Crystal, Case, Method, Remark, Result
[Al(CH3CH(CH2)CH3)3Cl] adsorbed on a γ-TiAl(110) slab terminated by Al atoms, -, rev-vdW-DF2, -, shortest bond from adsorbate Cl to surface Al 2.34 Å; longest Al-C bond length within the adsorbate 2.04 Å; longest C-C bond length within the adsorbate 1.55 Å; Al-Cl bond length within the adsorbate 2.40 Å
initially clean GaN(101̄0) with 2.0 adsorbed HCl molecules per nm², simulation cell with a 0.99 nm² cross-section parallel to the surface, HSE06//r2SCAN+rVV10, -, shift of the vacuum level from the unmodified surface (against the potential deep in the slab) 0.88 eV
gas-phase reaction InEt → In + Et, -, a collision-limit estimate on ωB97M-V//PBE0-D3(BJ), not checked against measurements; spin-orbit coupling is treated only roughly, log10 of an upper bound on the high-pressure rate constant in s⁻¹ (200 °C) -4.5; log10 of an upper bound on the high-pressure rate constant in s⁻¹ (300 °C) -0.9; log10 of an upper bound on the high-pressure rate constant in s⁻¹ (400 °C) 1.7
chlorine-passivated Si₀.₅Ge₀.₅(100)-2×1 surface with a single Cl bonded to every dimer atom, "etch step (*Ge)(*Si)GeCl2 + HCl(g) → (*Si)GeCl3 + *GeH (HCl breaking the Ge-Ge back bond; once the site has reacted with 1 HCl), at the Ge that starts bonded to Cl at 2.17, Cl at 2.18, Si at 2.41 and Ge at 2.45 Å, whose 2.45 Å bond breaks, 1.22 nm² cell", r2SCAN+rVV10, includes the strain of a crowded layer; one random arrangement of the alloy, zero-point correction to the activation barrier (from the adsorbed state) -0.08 eV; zero-point correction to the transition-state energy (relative to the separated reactants) -0.05 eV; zero-point correction to the adsorption energy before reaction 0.03 eV; zero-point correction to the reaction energy (from the separated reactants to the product) 0.06 eV
B3 aluminum arsenide, "Mo on the Al site, defect charge +1, spin moment 2 μ_B, concentration 1·10²⁰ cm⁻³, neglecting scattering by free electrons and holes", r2SCAN + T-matrix and Boltzmann transport, this method missed its lab check on dopants that give free carriers; leaves out scattering by the defect's spin or reorientation, lattice thermal conductivity at 300 K (with only the defect's mass change) 48.6 W/(m K)
clean (0001) face of Al₂O₃ in the alpha phase, "Si atom (in Cl2HSi; bonded to H and 2 Cl, and to O of the surface) of reacted SiHCl3 (split into Cl2HSi (on Al and O) and Cl (on Al)), adsorbate coverage of 0.73 per nm²", r2SCAN+rVV10, other products may be lower, bond length Si-H 1.46 Å; shortest bond length Si-Cl 2.14 Å; longest bond length Si-Cl 2.15 Å; bond length Si-O (to the surface) 1.58 Å; height above the adsorbate-free surface's top heavy atom 2.3 Å
"Mo (110), bare", "GaCl3 adsorbed on a full inhibitor layer of (dimethylamino)trimethylsilane (bound by SiMe3(NMe2) → SiC5H14N* + ½ H2; 2.0 per nm²), cell footprint 1.54 nm², gas pressure set to 10 Pa", transition-state theory on optB88-vdW//r2SCAN+rVV10, not checked against measurements; with estimated vibrations, "log10 of the equilibrium fractional coverage by the intact molecule, ignoring reactions (250 °C) 0.0"
gaseous W(CO)4(N2), name: tetracarbonyl(dinitrogen)tungsten, ωB97M-V//ωB97X-D3(BJ), -, change in the cation's energy on relaxing from the neutral's geometry -0.18 eV; change in the anion's energy on relaxing from the neutral's geometry -0.16 eV